Simulation summary

When the (100) W2IrRh surface (I4/mmm) (3.9 Å thick) is calculated with HSE (remark: doubtful: it includes the strain energy of another functional's geometry), the surface energy σ is 3.33 J/m². We ran HSE on the (110) Au8Ag surface (I4/mmm) (18.3 Å thick) (remark: doubtful: it includes the strain energy of another functional's geometry) and found that its surface energy σ is 0.92 J/m². When the (101) TiNb2Ga4 surface (I4/mmm) (8.4 Å thick) is calculated with HSE (remark: doubtful: it includes the strain energy of another functional's geometry), the surface energy σ is 1.72 J/m². We ran optB88-vdW on the (010) La3Au2Si4 surface (C2/m) (4.2 Å thick) (remark: doubtful: it includes the strain energy of another functional's geometry) and found that its surface energy σ is 1.35 J/m². When the (010) ordered Sc0.25In0.25Ga0.5N surface (C2/m) (7.8 Å thick) is calculated with GGA-PBEsol, the surface energy σ is 2.03 J/m². We ran LDA (VWN) on the (100) AgIBr2 surface (C2/m) (3.7 Å thick) (remark: doubtful: it includes the strain energy of another functional's geometry) and found that its surface energy σ is 0.17 J/m². We ran WC on the (001) Au2Ag3Zn6 surface (C2/m) (10.0 Å thick) (remark: doubtful: it includes the strain energy of another functional's geometry) and found that its surface energy σ is 1.24 J/m². We ran HSE on the (11-20) Y2SiSe surface (R-3m) (8.1 Å thick) (remark: doubtful: it includes the strain energy of another functional's geometry) and found that its surface energy σ is 1.27 J/m². When the (110) MnRhCoZn surface (F-43m) (4.1 Å thick) is calculated with GGA-PBEsol, the surface energy σ is 2.14 J/m². When the (001) In2GaSb3 surface (C2/m) (16.8 Å thick) is calculated with r²SCAN, the surface energy σ is 0.24 J/m². When the (001) surface of Nb4InTe4Se4 (F-43m) (11.0 Å film) is calculated with r2SCAN+D3(BJ)-ATM (remark: doubtful: it includes the strain energy of another functional's geometry), the surface energy σ is 0.33 J/m². When the (110) NbIrCuAl surface (F-43m) (6.5 Å thick) is calculated with r²SCAN, the surface energy σ is 2.08 J/m². When the (100) Na2CdGeO4 surface (I-4) (10.3 Å thick) is calculated with r²SCAN, the surface energy σ is 0.93 J/m². When the (101) Hf4IrAs surface (P4/mcc) (6.3 Å thick) is calculated with HSE (remark: doubtful: it includes the strain energy of another functional's geometry), the surface energy σ is 1.85 J/m². When the (11-20) YbCuSb surface (P63mc) (8.9 Å thick) is calculated with rMS-RPBEl (remark: doubtful: it includes the strain energy of another functional's geometry), the surface energy σ is 0.90 J/m². We ran sX-LDA on the (010) surface of MgZnS2 (Pmc21) (13.5 Å film) (remark: doubtful: it includes the strain energy of another functional's geometry) and found that its surface energy σ is 0.67 J/m².